Calculated properties

Compound & Symmetry & Method & Remark & Result \\
\hline
KV3Sb5 (potassium vanadium antimonide) & P6/mmm, hexagonal & r2SCAN+rVV10 & - & avg. Bader charge (K) 0.82 e; avg. Bader charge (V) 0.71 e; avg. Bader charge (Sb) -0.59 e \\
YPtAg & P-1, triclinic & r²SCAN & - & formation energy per atom -0.8 eV per atom \\
K2La2PaS6 & C2/m, monoclinic & r2SCAN+rVV10 shifted to the HSE06 gap & - & n∞ 2.10; electronic contribution to the dielectric constant 4.43; 589 nm refractive index 2.51; zero-frequency electronic birefringence Δn(0) 0.193; optical birefringence at 589 nm 0.664; lowest photon energy with direct absorption coefficient α_dir ≥ 1 μm⁻¹ 2.05 eV \\
LiCeTiO4 & P4/nmm & HSE & - & calculated band gap 1.6 eV \\
KNaTiF6 & P312, trigonal & r²SCAN & - & Na quadrupolar coupling constant CQ (absolute value) 1.73 MHz; highest nuclear quadrupole resonance frequency of sodium 0.863 MHz; principal component of the electric field gradient at the titanium site 0.59 ×10²¹ V/m²; ηQ(Ti) 0.00; Ti quadrupolar coupling constant CQ (absolute value) 3.51 MHz; highest nuclear quadrupole resonance frequency of titanium 0.753 MHz \\
SrY3Fe & Pm-3m, cubic & r²SCAN & - & density of states at the Fermi level 0.74 per eV per atom \\
NbPdPtAl & P4mm, tetragonal & r²SCAN & - & elastic shear modulus 82.6 GPa; Young's modulus 219 GPa; ν 0.32; density ρ 11.5 g/cm3; bulk modulus 207 GPa; A^U 0.75 \\
SrCa3Ir & C2/m, monoclinic & r²SCAN & metallic, and in good metals electrons carry most of the heat & Pugh ratio (K/G) 1.64; longitudinal wave velocity 3.62 km s⁻¹; shear sound velocity 2.10 km s⁻¹; average sound velocity 2.33 km s⁻¹; TD 211 K; minimal lattice thermal conductivity (k_min) 0.40 W/(m·K) \\
TbCu3Fe4O12 & Im-3 & r2SCAN+U & - & formation energy per atom -1.6 eV per atom \\
Ba2RhZn3 & Fmmm & r²SCAN & - & elastic stiffness constant C44 13.4 GPa; elastic stiffness constant C55 9.7 GPa; elastic stiffness constant C66 13.3 GPa \\
Co2GeTa4Se12 & C2/m, monoclinic & r2SCAN+rVV10 & - & avg. Bader vol. (Co) 11.1 Å3; avg. Bader vol. (Ge) 20.3 Å3; avg. Bader vol. (Ta) 13.1 Å3; avg. Bader vol. (Se) 26.7 Å3 \\
Ra3Al2Ge2 & Immm, orthorhombic & r²SCAN & - & reflectance (λ = 450 nm) 46 %; reflectance (λ = 550 nm) 43 %; reflectance (λ = 633 nm) 44 %; reflectance (λ = 650 nm) 45 % \\
C6H8Cl2N2Pt & P2/c & r2SCAN+rVV10 & - & 2p-projected electron count per N site in the occupied bands 3.8; mean energy of the filled nitrogen 2p states measured from the valence band edge -8.18 eV; 1s-projected electron count per H site in the occupied bands 0.5; mean energy of the filled hydrogen 1s states measured from the valence band edge -7.68 eV; 5d-projected electron count per Pt site in the occupied bands 8.5; mean energy of the filled platinum 5d states measured from the valence band edge -2.78 eV \\
Na2PmHoSe4 & P2/m, monoclinic & HSE & 4f levels left out & calculated lowest direct bandgap 2.54 eV \\
TlLuBeF6 & P21/m & r²SCAN & - & avg. Bader charge (Tl) 0.90 e; avg. Bader charge (Lu) 2.40 e; avg. Bader charge (Be) 1.78 e; avg. Bader charge (F) -0.85 e \\
HfZr2TaN & P4/mmm & r²SCAN & - & CIELAB lightness L* 79; redness (a*) 0.00; CIELAB b* 5; chroma C* 5 \\
Ag2Ga2GeO6 & C2/m & r²SCAN & - & avg. Bader charge (Ag) 0.59 e; avg. Bader charge (Ga) 1.99 e; avg. Bader charge (Ge) 2.49 e; avg. Bader charge (O) -1.27 e \\
ordered Ba0.5Ca0.5Ga & Cmcm, orthorhombic & r²SCAN & - & 5p-projected electron count per Ba site in the occupied bands 6.0; occupied Ba 5p band center relative to the Fermi level -14.23 eV; 4s-projected electron count per Ga site in the occupied bands 1.1; occupied Ga 4s band center relative to the Fermi level -6.67 eV; 4p-projected electron count per Ga site in the occupied bands 2.8; occupied Ga 4p band center relative to the Fermi level -2.34 eV \\
LaNiCu2Ga & Imm2, orthorhombic & r²SCAN & - & avg. Bader vol. (La) 21.3 Å3; avg. Bader vol. (Ni) 16.2 Å3; avg. Bader vol. (Cu) 15.8 Å3; avg. Bader vol. (Ga) 16.7 Å3 \\
C10H10N4O6Zn & P21/c & HSE & - & calculated lowest direct bandgap 4.10 eV; calculated band gap including spin-orbit coupling 4.10 eV \\
VCoAs & Pnma, orthorhombic & r²SCAN & - & avg. Bader vol. (V) 10.3 Å3; avg. Bader vol. (Co) 11.7 Å3; avg. Bader vol. (As) 16.6 Å3 \\
TlScP2Se7 & C2, monoclinic & HSE & - & calculated lowest direct bandgap 2.26 eV; calculated band gap including spin-orbit coupling 2.23 eV; calculated minimum direct band gap with spin-orbit coupling 2.23 eV \\
CaMgTe2 & Pmmn & r2SCAN+rVV10 & - & dNN(Mg–Te) 2.94 Å; dNN(Ca–Te) 3.10 Å \\
CsBiMnCl6 & P312, trigonal & r2SCAN+U+rVV10 & - & NV (300 K) 7.8e+20 per cm³; energy separation to the next valence band of the same spin 0.00 eV; E_VBM − E_VBM(opposite spin) 0.36 eV \\